[DFT-r2SCAN] Hf2Ti4C3N (space group C2): volume = 13 Å³ per atom
[DFT-PBEsol] CsNa2Sb (space group R3m, #160): volume = 42 Å³ per atom